1. BN in F-43m, complex formed by a B-site vacancy and a S atom occupying a N lattice site (V_B–S_N), charge -1, spin 1/2, about C3v symmetry, nucleus: B with 4 N at 1.49 to 1.58 Å, 2.83 Å from the atom with the most spin, mean of 6 alike: PBEsol on HSE06 geometries isotropic ¹¹B hyperfine coupling a -3.79 MHz, axial ¹¹B hyperfine coupling b (A∥ = a + 2b) 0.87 MHz, quadrupole coupling eQVzz/h of ¹¹B -0.88 MHz, net spin on the atom (in its Voronoi cell) -0.001 electrons
2. GaN, complex formed by a Fe atom occupying a Ga lattice site and a B atom occupying a Ga lattice site (Fe_Ga–B_Ga), charge +1, spin 3, about C1 symmetry, nucleus: B with 3 N at 1.52 to 1.53 Å, part of the defect, 3.16 Å from the atom with the most spin: DD-PBE0 on HSE06 geometries (remark: a state with opposed spins is lower; not HSE06's ground state) isotropic ¹¹B hyperfine coupling a 1.28 MHz, axial ¹¹B hyperfine coupling b (A∥ = a + 2b) 0.61 MHz, quadrupole coupling eQVzz/h of ¹¹B 3.65 MHz, net spin on the atom (in its Voronoi cell) 0.013 electrons
3. 4H-SiC in P63mc, B on C's site next to Ge on Si's site, 4H polytype, charge +1, spin 1, on the hexagonal site of Si and the quasi-cubic site of C, about C1 symmetry, nucleus: B with 3 Si at 1.93 to 2.00 Å and 1 Ge at 2.04 Å, part of the defect and with the most spin: HSE06 (remark: the ground state is unsure; in a test radical the isotropic part was over 25% off the all-electron value) isotropic ¹¹B hyperfine coupling a 7.79 MHz, axial ¹¹B hyperfine coupling b (A∥ = a + 2b) -10.2 MHz
4. wurtzite AlN in P63mc, B on Al's site next to Li on Al's site, charge 0, spin 1, about C1 symmetry, nucleus: B with 4 N at 1.61 to 1.66 Å, part of the defect, 1.61 Å from the atom with the most spin: DD-PBE0 on HSE06 geometries isotropic ¹¹B hyperfine coupling a -11.3 MHz, axial ¹¹B hyperfine coupling b (A∥ = a + 2b) 1.19 MHz, quadrupole coupling eQVzz/h of ¹¹B 0.28 MHz, net spin on the atom (in its Voronoi cell) -0.013 electrons